Computed values

compound & case & theory & remark & result \\
\hline
vacant O site near the boundary between non-crystalline SiO₂ and non-crystalline InGaZnO₄ & distance to interface 2 = 5.3 Å, in a-InGaZnO₄, nearest neighbors 2 × In, 2 × Zn & HISS & one site in one model; one charge is only metastable; the glass itself may hold the carrier; not converged with the cell's size; a lower structure may be missing; the same calculation in HSE06 missed its lab check & +2/0 CTL referenced to the VBM of amorphous InGaZnO₄ 3.75 eV \\
vacant O site near the boundary between non-crystalline Al₂O₃ and non-crystalline InGaZnO₄ & distance to interface 2 = 2.0 Å, in a-Al₂O₃, Al coordination number 2 & HSE06 hybrid DFT & one site in one model; one charge is only metastable; not converged with the cell's size; a lower structure may be missing; this method missed its lab check & +2/+1 CTL referenced to the VBM of amorphous InGaZnO₄ 4.83 eV; E_CBM(a-InGaZnO₄) − ε(+2/+1) -2.21 eV; +2/+1 CTL referenced to the VBM of amorphous Al₂O₃ 4.63 eV; E_CBM(a-Al₂O₃) − ε(+2/+1) 0.81 eV; +2/0 CTL referenced to the VBM of amorphous InGaZnO₄ 3.85 eV; E_CBM(a-InGaZnO₄) − ε(+2/0) -1.23 eV \\